Simulation summary

1. gaseous ZrH4, name: zirconium tetrahydride: PBE0-D3(BJ)//ωB97X-D3(BJ) (remark: not checked against measurements) VIE 10.70 eV, IE_ad (rearranged cation structure) 8.09 eV, vertical EA 0.68 eV, adiabatic electron affinity (AEA) 0.95 eV, E(neutral) − E(anion) at the anion's equilibrium geometry 1.14 eV
2. gaseous ZrOI2, name: diiodooxozirconium: B2GP-PLYP-D3(BJ)//ωB97X-D3(BJ) (remark: not checked against measurements) VIE 9.78 eV, IP_ad 9.11 eV, adiabatic electron affinity (AEA) 2.22 eV